Task: estimate the DFT (PBEsol) result for In3B2NAs4 [Imm2].
Answer: energy of formation 0.32 eV per atom

Q: What does TM give for Nb<sub>10</sub>Pb<sub>7</sub> [P-31m]?
A: The energy of formation is 0.23 eV per atom.

Q: What does rev-vdW-DF2 give for NbSn<sub>3</sub>S<sub>3</sub>Se<sub>5</sub> [Pm]?
A: The energy of formation is -0.52 eV per atom.

Task: estimate the DFT (PBEsol) result for Ag<sub>2</sub>HgGeSeTe<sub>3</sub> [Ama2].
Answer: energy of formation -0.08 eV per atom

Q: What does MACE-MPA-0 (machine-learned potential) give for Lu<sub>2</sub>TaN<sub>3</sub>O [Immm]?
A: The energy of formation is -1.75 eV per atom.

Q: What does rev-vdW-DF2 give for H<sub>4</sub>NiO<sub>2</sub>F<sub>2</sub> [C2/m]?
A: The energy of formation is -1.30 eV per atom.

Task: estimate the PET-OMAD-S (machine-learned potential) result for Al<sub>3</sub>B<sub>3</sub>N<sub>4</sub>As<sub>2</sub> [P3m1].
Answer: energy of formation -0.54 eV per atom

Q: What does DFT (PBEsol) give for MnCoNi<sub>4</sub> [Pmmm]?
A: The energy of formation is 0.00 eV per atom.

Q: What does rMS-RPBEl give for MnFe<sub>4</sub>Co<sub>2</sub>Ni [I4/mmm] (remark: doubtful: it includes the strain energy of another functional's geometry)?
A: The energy of formation is -0.02 eV per atom.

Task: estimate the MACE-MPA-0 (machine-learned potential) result for NbZrW<sub>2</sub>C<sub>4</sub> [Imma] (Imma atomic arrangement with 62% mixed pairs).
Answer: energy of formation -0.25 eV per atom

Q: What does vdW-DF2 give for Hg4SSeTe2 [C2/m]?
A: The energy of formation is -0.08 eV per atom.

Task: estimate the DFT (PBEsol) result for Lu<sub>2</sub>CrAlO<sub>6</sub> [P4/mmm] (remark: not the ground state).
Answer: energy of formation -2.81 eV per atom

Task: estimate the DFT (r2SCAN) result for Ta<sub>5</sub>VPt<sub>2</sub> [P-4m2] (ferromagnetic) (remark: doubtful: it includes the strain energy of another functional's geometry).
Answer: energy of formation -0.45 eV per atom

Q: What does MACE-MPA-0 (machine-learned potential) give for BiSbSe3 [Cm]?
A: The energy of formation is -0.32 eV per atom.

Q: What does DFT (PBEsol) give for ScSi<sub>2</sub> [Cmcm]?
A: The energy of formation is -0.63 eV per atom.

Q: What does vdW-DF-cx give for NbIrCoCu [F-43m]?
A: The energy of formation is -0.19 eV per atom.